{"compound": "reaction MoH2Cp2* → MoH2(cyclo[CCHCHCHCH])(Cp)* + H* on Mo(110) precovered with 10.3 CO per nm²", "system": "1.75 nm² surface supercell", "method": "RPBE//rev-vdW-DF2", "remark": "the barrier may be far too high, as the path may not begin at the reactant's lowest pose", "TS energy shift, covered minus clean surface, gas-referenced [eV]": 4.48}
{"compound": "dissociation of adsorbed HCOOH into adsorbed COOH and H on Ir(111) at an EtCp precoverage of 1.9 nm⁻²", "system": "1.61 nm² surface supercell", "method": "RPBE//rev-vdW-DF2", "remark": "it binds differently on the clean surface; the clean surface's cell may differ in width", "TS energy shift, covered minus clean surface, gas-referenced [eV]": 0.22}